Solute Fe atoms in AlNi (space group Pm-3m) (rich conditions defined by equilibrium with the elemental solids or by vacancy formation energies falling to zero, other intermetallic or compound phases disregarded) was studied in PBEsol on r²SCAN geometries (remark: the same calculation in r2SCAN missed its lab check; this route is in doubt), where its Q (V_Ni mechanism, equilibrium, Ni-rich, from the most stable site) equals 4.48 eV and its Q (V_Ni mechanism, equilibrium, Al-rich, from the most stable site) equals 2.92 eV.